compound, space group, system, functional, remark, result
non-crystalline In-Ga oxide of metal composition In:Ga = 3:1, -, "Ga atom (neighbours O at 1.83, 1.84, 1.91 and 1.97 Å; nearest metal Ga at 3.17 Å; 2.04 Å from the defect) at an O vacancy (charge +2; the missing O was bonded to 3 In and 1 Ga; nearest metals Ga at 2.0 Å, In at 2.3 Å, In at 2.7 Å, In at 2.8 Å and In at 3.1 Å)", HSE06 on r²SCAN geometries, such values missed their lab check; a learned potential made the glass, ⁷¹Ga quadrupolar coupling constant C_Q 23.5 MHz; electric field gradient asymmetry parameter 0.55
alpha-cristobalite SiO2 (101) surface carrying 4.9 × 10¹⁴ single silanols/cm², -, "band of the N-H stretch of hydrogen-bonded NH2 bonded to Mo (one mode per cell) at the reacting site after the step O-MoOCl3* + NH3 → O-MoOCl2(NH2)* + HCl (earlier: MoOCl4 binds at O-H and loses Cl as HCl), 1.6 nm² per periodic cell", r²SCAN+rVV10, such values missed their lab check in r2SCAN+rVV10; the product may have lower forms; rough for a hydrogen-bonded group, fundamental frequency in the Morse oscillator model 3082 cm⁻¹
TiAl, P4/mmm, "L10 structure, in tension along [100], other stresses relaxed", r²SCAN, "run without spin, though a magnetic state lies lower at the highest stress", bond length d of the most stretched Ti–Ti pair at a tensile strain of 12.5% 2.973 Å
beta-Ga2O3, -, "Ca_{Ga}–Cl_{O} pair, charge 0, on the Ga site with 6 O at 1.94 to 2.07 Å and the O site with 3 Ga at 1.84 to 1.94 Å, atom: Ga with 3 O at 1.80 to 1.82 Å and 1 Cl at 2.24 Å, 2.2 Å from the defect", r²SCAN, -, net Bader charge on Ga in the ground state 1.86 e; Bader charge difference Δq of Ga (defective minus pristine crystal) -0.05 e